Calculated properties

With DFT-r2SCAN, we obtain for the (11-1) facet of Sr2Pd2Sb in C2/c, No. 15 a surface energy of 0.8 J/m².